Simulation summary

When Zn2Dy (space group Imma) is calculated with r²SCAN, the colour CIELAB (L*) is 78, the colour CIELAB (a*) is 1, the colour CIELAB (b*) is 11 and the colour CIELAB (C*) is 11.
When Al2GaGe (space group R3m) is calculated with r²SCAN, the width of hyperbolic range is 0.00 eV and the mean interband ε2 from 800 to 2500 nm is 38.